Calculated properties

r2SCAN with spin–orbit coupling gives mobile holes (h⁺) in TiMg<sub>6</sub>O<sub>8</sub> in Fm-3m a Seebeck coefficient at 600 K and a carrier concentration of 1e+18 cm⁻³ of 855 μV/K, a Seebeck coefficient at 600 K and a carrier concentration of 1e+19 cm⁻³ of 657 μV/K, a Seebeck coefficient at 600 K and a carrier concentration of 1e+20 cm⁻³ of 458 μV/K and a Seebeck coefficient at 600 K and a carrier concentration of 1e+21 cm⁻³ of 260 μV/K.
HSE06 with spin–orbit coupling gives n-type conduction in PtSrSi in P2<sub>1</sub>3 a Seebeck coefficient at 600 K and a carrier concentration of 1e+18 cm⁻³ of 13 μV/K, a Seebeck coefficient at 600 K and a carrier concentration of 1e+19 cm⁻³ of 13 μV/K, a Seebeck coefficient at 600 K and a carrier concentration of 1e+20 cm⁻³ of 13 μV/K and a Seebeck coefficient at 600 K and a carrier concentration of 1e+21 cm⁻³ of 12 μV/K.
HSE06 with spin–orbit coupling predicts that n-type conduction in SrLiSb in Pnma has a Seebeck coefficient at 600 K and a carrier concentration of 1e+18 cm⁻³ of -556 μV/K, a Seebeck coefficient at 600 K and a carrier concentration of 1e+19 cm⁻³ of -361 μV/K, a Seebeck coefficient at 600 K and a carrier concentration of 1e+20 cm⁻³ of -192 μV/K and a Seebeck coefficient at 600 K and a carrier concentration of 1e+21 cm⁻³ of -72 μV/K.
r2SCAN with spin–orbit coupling gives electrons in BiAlO3 in Pcca a Seebeck coefficient at 600 K and a carrier concentration of 1e+18 cm⁻³ of -478 μV/K, a Seebeck coefficient at 600 K and a carrier concentration of 1e+19 cm⁻³ of -283 μV/K and a Seebeck coefficient at 600 K and a carrier concentration of 1e+20 cm⁻³ of -114 μV/K.